Computed values

Crystal  System  Theory  Remark  +2/+1 trap level above the valence band edge of amorphous HfO2 [eV]  +1/0 trap level above the valence band edge of amorphous HfO2 [eV]
complex of one oxygen vacancy and 2 hydrogen atoms near the a-HfO2/a-SiO2 interface  within non-crystalline HfO2, 1.2 Å from interface no. 1  DFT-r2SCAN  one site in one model; a metastable level in HSE06; a nearby site is lower; a lower state of another sort isn't counted; the same calculation in HSE06 missed its lab check  3.70  1.47